First-principles data

Q: What does r2SCAN+rVV10 give for the σ-Ni₂P₂O₇(010) surface [#14] (film 9.8 angstroms in thickness) (remark: not the ground state)?
A: The CBM depth below vacuum is 5.01 eV.

Task: estimate the r2SCAN+SOC result for the neutral V_{Cu} defect in Pt₃CuAl₂ [#123] (24-atom supercell, elemental reference states).
Answer: defect formation enthalpy ΔHf 0.87 eV

Q: What does SOGGA11 give for the F_{O} defect in Sc₃ZnO [#176] (substituted fraction x = 1/6)?
A: The DOS near EF (about ±0.4 eV) is 0.918 states/eV per atom.

Task: estimate the PBEsol result for Fe₄Al₃Si [#123].
Answer: cell length a 2.805 Å and c 11.32 Å

Q: What does r2SCAN give for the (11-20) surface of TlCoBiCl6 [P312] (13.4 Å film)?
A: The maximum spin magnetic moment on a single atom is 2.639 μB.

Q: What does PBEsol give for RuCo4InGa2 [I4/mmm] (remark: doubtful: the cell and its end members may not have kept one structure)?
A: The alloy formation enthalpy from the P4/mmm parent compounds RuCo₄Ga₃ and RuCo₄In₃ is 27.27 meV per atom.

Task: estimate the N12 result for the neutral V_{Th} defect in ThS₂ [#225] (calculated in a cell of 48 atoms) (remark: doubtful: the moment doesn't fit the electron count, so bands are partly filled on this k-mesh).
Answer: cell spin magnetic moment 3.551 μB and maximum spin magnetic moment on a single atom 0.210 μB

Task: estimate the HISS result for Se substituting for I in a sheet of CaTlTeI (1 in 9) (remark: doubtful).
Answer: CBM depth below vacuum 5.49 eV

Q: What does PBEsol give for the Cu_{Pd} defect in PdPtNi₂Ge₂ [#99] (substituted fraction x = 1/4)?
A: The DOS near EF (about ±0.4 eV) is 0.295 states/eV per atom.

Task: estimate the SOGGA result for a slab model of the (101̄0) surface of Sr₂Zn₆Ga₃ (about 13 Å thick, orientation given in the ordered crystal's axes, with thallium in place of the outermost gallium).
Answer: calculated VBM–CBM gap 0.00 eV

Q: What does TM give for the P_{Te} defect in NiAs-type MgTe [#194] (substituted fraction x = 1/24) (remark: doubtful: it includes the strain energy of another functional's geometry)?
A: The ΔE_sub is 1.62 eV.

Q: What does HSEsol give for the neutral Mo_{Nb} defect in NbMoO₄ [#119] (calculated in a cell of 30 atoms) (remark: doubtful: the run may have ended in a false, metastable or unconverged electronic or spin state)?
A: The DOS near EF (about ±0.4 eV) is 0.233 states/eV per atom.

Q: What does LAK give for the Ge₃Si(010) surface [#11] (d_slab = 11.8 Å, hydrogen termination) (remark: doubtful: it includes the strain energy of another functional's geometry)?
A: The E_surf with the bulk solid and H₂ molecules as reference states is 0.196 J m-2.

Task: estimate the r2SCAN result for the VSi₂O₆(001) surface [#15] (film 7.5 angstroms in thickness).
Answer: DOS near EF (about ±0.2 eV) 0.161 states/eV per atom, DOS spin polarization near EF 100 % and maximum spin magnetic moment on a single atom 1.619 μB

Task: estimate the r2SCAN result for the (101) surface of Zr2Ta2Rh [I4/mmm] (6.5 Å film).
Answer: surface formation energy 2.27 J m-2

Task: estimate the rev-vdW-DF2 result for Al4TeSeS2 [Cm].
Answer: average volume per atom 25.0 Å³ per atom